{"compound": "ScBiCu2Se4", "space_group": "Amm2", "method": "PET-OMat-S+D3(BJ) (machine-learned potential)", "total energy with respect to the I-42m-ordered phase [meV atom⁻¹]": -18.85}
{"compound": "InAuNi2", "space_group": "P4_2/mmc", "method": "PET-OMat-S (machine-learned potential)", "V/N [Å³/atom]": 15}